Computed values

3C-silicon carbide, Bi-on-Si substitution, charge +1, no free-carrier scattering by r²SCAN + T-matrix and Boltzmann transport (remark: this method missed its lab check on dopants that give free carriers; the defect's scattering is probably a little low) => lattice heat conductivity for 1 × 10¹⁷ defects per cubic centimetre at 300 K 498 W/(m·K), lattice thermal conductivity at 300 K for a defect concentration of 1 × 10¹⁸ cm⁻³ 466 W/(m·K), phonon thermal conductivity at 300 K and a defect density of 1 × 10¹⁹ cm⁻³ 363 W/(m·K), κ_ph (T = 300 K, N_def = 1 × 10²⁰ cm⁻³) 170 W/(m·K)